Simulation summary

According to transition-state theory on rev-vdW-DF2//r2SCAN+rVV10, the reaction O-H* + BuCN → O-(BuCN·H)* (BuCN = pentanenitrile) on amorphous SiO2 surface with an OH density of 4.1 nm⁻² (1.45 nm² supercell, gas pressure 10 Pa) (remark: this method missed its lab check on sticking probabilities; a lower path may exist; one patch of a glass that a learned potential made; the product can fall back, so it assumes a further step that takes 1 s; the slab has a lower form) has a log10 of the net rate per site in s⁻¹ at 150 °C, ignoring competing reactions of -11.5, a log10 of the net rate per site in s⁻¹ at 250 °C, ignoring competing reactions of -12.0, a log10 of the net rate per site in s⁻¹ at 350 °C, ignoring competing reactions of -12.4 and a log10 of the net rate per site in s⁻¹ at 450 °C, ignoring competing reactions of -12.7.

According to r2SCAN, an O vacancy holding one H (charge 0; as H on metal; the missing O was bonded to 1 In, 1 Ga and 2 Zn; nearest metals Ga at 1.8 Å, Zn at 2.1 Å, In at 2.4 Å, Zn at 2.5 Å and Ga at 3.5 Å) in amorphous InGaZnO4 (cooled at 3 K/ps) (remark: not checked against measurements; a learned potential made the glass; it may ionize in a larger cell; this form is never the stable one in HSE06) has a square root of the second central moment of the full EPR spectrum due to In, Ga and H hyperfine interactions of 66.9 mT, an RMS field spread σ_B of the whole In, Ga and H EPR hyperfine pattern about its center of gravity (largest single-nucleus contribution excluded) of 22.4 mT and a PR_spin (fraction of cell, ≈170 atoms) of 0.042.